{"formula": "TaRhNi2", "sg": "P4/mmm", "xc": "GGA-PBEsol", "Debye temperature from elastic constants [K]": 442.0}
{"formula": "Nb3CN2", "sg": "Amm2", "xc": "GGA-PBEsol", "Debye temperature from elastic constants [K]": 675.6}
{"formula": "BaScPdCd", "sg": "R3m", "xc": "HSE06", "Debye temperature from elastic constants [K]": 163.3}
{"formula": "Li2BeSnSe4", "sg": "I-4", "xc": "GGA-PBEsol", "Debye temperature from elastic constants [K]": 239.2}